crystal, space group, case, method, r²SCAN ΔE_ads(F) [eV]
Ti2ZnO, Cmcm, (150) surface, r2SCAN, -2.284
Fe5Ga2Si, "C2/m, #12", "(010) surface plane, slab: large", r2SCAN, -1.129
Fe5Ni3, "Cmmm, #65", (221) surface plane, r2SCAN, -1.245
Ta6Nb5Rh, Immm, -, r2SCAN, -2.197